DFT results

With LAK ΔSCF on r2SCAN geometries, we obtain for an O atom (neighbours Ga at 1.80 Å (which has 4 O), Zn at 1.93 Å (4 O), Zn at 1.93 Å (4 O); 2.57 Å from the defect) at an O vacancy holding one H (charge +1; as H on metal; the missing O was bonded to 1 Ga and 2 Zn; nearest metals Ga at 1.6 Å, Zn at 2.0 Å, Zn at 2.1 Å, Zn at 3.4 Å and Ga at 3.6 Å) in amorphous InGaZnO4 of low density (5.24 g/cm³) (remark: not checked against measurements; a learned potential made the glass; without the cell's charged background, about 0.2 eV higher per unit of positive charge) a ΔBE(O 1s) relative to the O mean in the defect-free film of 0.29 eV.
Calculations on an O atom (in N2O; bonded to N, and to Si of the surface) of reacted N2O (turned into CH3N2O (with CH3 from the slab, on Si)) on α-cristobalite-type SiO2(101) with 4.9 CH3/nm² attached to surface silicon atoms (coverage 0.61 per nm²) with PBEsol ΔSCF on r2SCAN+rVV10 geometries (remark: not checked against measurements; other products may be lower) yield an O 1s binding energy minus that of O bonded to N in gaseous N2O of -4.81 eV.